{"formula": "S-for-anion substituted Pca21 ZrO2, 3.12% of the anion sites", "case": "Pbcm-mediated uniform switching, O displaced through the metal planes, Zr32O62S2 supercell, no external stress", "xc": "DFT (PBEsol)", "remark": "the same calculation in r2SCAN+rVV10 missed its lab check; real films switch at far lower fields", "E_c,int from the path's maximum slope, forward direction [MV/cm]": 11.2, "intrinsic coercive field from max. dE/dP along the path, backward switching [MV/cm]": 11.2}
{"formula": "Sb2/Ir(111)", "case": "lowest-energy geometry found, no chemical reaction with the support", "xc": "RPBE", "remark": "the same calculation in r2SCAN+rVV10 missed its lab check", "energy gain per atom on clustering of isolated adatoms (positive if clustering is favourable) [eV]": -0.04, "detachment energy of one atom to an isolated adatom [eV]": -0.08, "E_b = (E_slab + n E_atom − E_cluster/slab)/n [eV]": 3.94}
{"formula": "Si0.5Ge0.5(100)-(2×1):H (one H per dimer atom)", "case": "etch step (*Ge)(*Si)(*SiH)GeF + HF(g) + H2O(g) → (*Si)(*SiH)GeF2 + *GeH + H2O(g) (HF breaking the Ge-Ge back bond, with H2O as the proton's relay), Ge centre, starting bond lengths Ge–F 1.77 Å, Ge–Si 2.40 Å, Ge–Si 2.47 Å, Ge–Ge 2.44 Å, 2.44 Å bond cleaved, surface area per cell 1.22 nm²", "xc": "HSE06-D3(BJ)//r2SCAN+rVV10", "remark": "its k-points omit Γ, so the gap may be too wide; one random arrangement of the alloy", "calculated energy gap E_g of the thin slab with its surface states prior to the reaction [eV]": 2.03, "vacuum-aligned HOMO level of the starting slab [eV]": -5.59, "E_LUMO − E_vac of the slab before reaction [eV]": -3.56, "calculated E_g (thin slab with surface states, after the step, any gaseous product desorbed) [eV]": 2.16, "slab HOMO energy vs. vacuum after reaction, with any gas-phase product removed [eV]": -5.86, "vacuum-aligned lowest unoccupied level of the product slab, free of gaseous products [eV]": -3.70}
{"formula": "O vacancy with added F near the interface of SiO2 on Si0.75Ge0.25(001) strained to Si", "case": "depth in Si0.75Ge0.25 = 0.3 Å, relative to interface 1", "xc": "HSE06 hybrid DFT", "remark": "one site in one model", "integrated spin density in charge state 0 [Bohr magnetons]": 1, "nearest-neighbour distance of the F atom (F–Si), q = 0 [angstrom]": 1.607, "net atomic charge on the F atom from IAO population analysis, charge state 0 [e]": -0.53, "largest local magnetic moment by Hirshfeld analysis, on Si, charge state 0 [Bohr magnetons]": 0.48}
{"formula": "amorphous In-Ga oxide (In:Ga = 1:2)", "case": "O atom (of a hydroxyl; neighbours Ga at 1.86 Å (which has 4 O), In at 2.26 Å (5 O); H at 0.986 Å; 0.99 Å from the defect) at interstitial H (charge -1; as a hydroxyl; nearest metals Ga at 2.4 Å, In at 2.7 Å, Ga at 2.8 Å, Ga at 3.1 Å and Ga at 3.2 Å)", "xc": "HSE06 ΔSCF on r2SCAN geometries", "remark": "a learned potential made the glass; metals trap two of the electrons, and in HSE06 such forms are almost never as stable as charge +1; includes a lasting rearrangement of the glass; without the cell's charged background, about 0.2 eV higher per unit of positive charge", "O 1s core-level shift (CLS) from the mean O binding energy in the pristine film [eV]": 0.64}
{"formula": "β-Si3N4(10-10) with respective NH2 and NH surface densities of 4.5 and 4.5 nm⁻²", "case": "reaction N-H* + WF6 → N-WF5* + HF (first ligand exchange), periodic cell with a 1.32 nm² cross section", "xc": "transition-state theory on r2SCAN+rVV10", "remark": "this method missed its lab check on barriers; other bonds change too", "log10 of the gas-surface reaction rate per available site (s⁻¹) at a reactant partial pressure of 1 Torr and 300 °C": 3.7, "log10 of the gas-surface reaction rate per available site (s⁻¹) at a reactant partial pressure of 1 Torr and 400 °C": 3.2, "log10(k/s⁻¹) from the adsorbed state at 100 °C": 1.8, "log10(k/s⁻¹) from the adsorbed state at 200 °C": 4.3, "log10(k/s⁻¹) from the adsorbed state at 300 °C": 5.8, "log10(k/s⁻¹) from the adsorbed state at 400 °C": 7.0}
{"formula": "the reaction HCN* → CH* + N* on Si/Ti-terminated Ti5Si3(0001)", "xc": "rev-vdW-DF2", "remark": "the program warned about an electronic state", "C-N bond length in the transition state (breaking bond) [angstrom]": 2.23, "transition-state imaginary-mode wavenumber with immobile slab atoms, sign dropped [cm-1]": 201, "Bader charge on the adsorbate in the transition state (net) [e]": -2.40, "E_ZPE(TS) − E_ZPE(IS) [eV]": -0.08}
{"formula": "dimerized Ge(100) slab (2×1 reconstruction, one terminal H per dimer atom)", "case": "band of the antisymmetric N-C stretch of CH3 bonded to N (3 modes per cell) at the reacting site after the step Ge-H* + Hf(NMe2)4 → Ge-Hf(NMe2)3* + HNMe2, lateral cell size 1.3 nm²", "xc": "r2SCAN+rVV10", "remark": "the product may have lower forms", "intensity-weighted average harmonic wavenumber [cm-1]": 1183}
{"formula": "low quartz (SiO2)", "case": "nitrogen substitutional on oxygen next to an interstitial hydrogen atom, spin-polarized, total moment 1 μB at charge state +1 and 0 μB at charge state 0", "xc": "HSE06 hybrid DFT", "remark": "such barriers missed their lab check, and real ones can be far lower", "classical barrier for hole capture at charge state 0 (configuration-coordinate diagram) [eV]": 0.00, "E_b (Marcus), hole capture, q = 0 [eV]": 0.00}
{"formula": "amorphous In-Ga-Zn oxide (In:Ga:Zn = 2:1:3)", "case": "Zn atom (neighbours O at 1.89, 1.91 and 1.99 Å; H at 1.81 Å; nearest metal Ga at 2.96 Å; 1.8 Å from the defect) at an O vacancy holding one H (charge +1; as H on metal; the missing O was bonded to 2 In and 2 Zn; nearest metals Zn at 2.0 Å, In at 2.1 Å, In at 2.4 Å, Zn at 2.5 Å and Zn at 3.5 Å)", "xc": "HSE06 on r2SCAN geometries", "remark": "such values missed their lab check; a learned potential made the glass", "⁶⁷Zn quadrupolar coupling constant C_Q [MHz]": 29.8, "electric field gradient asymmetry parameter": 0.87}
{"formula": "orthorhombic HfO2", "sg": "Pca21", "case": "strontium substitutional on hafnium, charge -1, spin 1/2, about C1 symmetry, nucleus: Hf with 7 O at 2.04 to 2.25 Å, 3.11 Å from the atom with the most spin", "xc": "DD-PBE0 on HSE06 geometries", "remark": "this charge is never the stable one; the electron may be partly the host's own; the isotropic part lacks core polarization", "A_iso(¹⁷⁷Hf) [MHz]": -5.96, "¹⁷⁷Hf dipolar HFC A_dip (A∥ = A_iso + 2A_dip) [MHz]": -0.26}
{"formula": "In2O3(111) (bixbyite, Ia-3, fluorinated surface, 3.4 F/nm²)", "case": "ligand transfer F* + HI → I* + HF, which hands I to a top In atom (originally bonded to 3 O and 3 F), lateral cell area of 1.78 nm²", "xc": "ωB97M-V//r2SCAN+rVV10", "remark": "not checked against measurements; the reagent may bind far more strongly at the surface's O", "initial-state adsorption energy E_ads (negative values indicate binding) [eV]": -0.29}
{"formula": "[ScBr(H2O)5]²⁺(aq)", "case": "singlet state, octahedral geometry", "xc": "B3LYP-D4/C-PCM with no outer waters", "highest normal-mode frequency (harmonic) [cm-1]": 3822}
{"formula": "AlSb", "case": "barium substitutional on aluminum, chemical potentials referenced to the elemental phases", "xc": "r2SCAN+rVV10 with HSE06 band edges", "remark": "not converged with the cell's size; not checked against measurements", "ΔH_f (E_F = E_VBM + E_g/2) [eV]": 0.87, "preferred defect charge q with the electron chemical potential at mid-gap [e]": -1}
{"formula": "rock salt ZnO with S on 4.17% of the anion sites", "case": "fully relaxed Zn48O46S2 supercell", "xc": "DFT (PBEsol)", "remark": "not checked against measurements", "a-axis lattice parameter [angstrom]": 4.301}
{"formula": "layered hexagonal AlN co-doped with 16.7 cat% Ca and 16.7 cat% Hf, held flat", "case": "in-plane lattice fixed to that of wurtzite (0001) at 0% biaxial strain, one Al32Ca8Hf8N48 special quasirandom structure", "xc": "r2SCAN+rVV10", "average Bader charge per Al atom [e]": 2.50, "average Bader charge per Ca atom [e]": 1.38, "average Bader charge per Hf atom [e]": 2.31, "average Bader charge per N atom [e]": -2.28}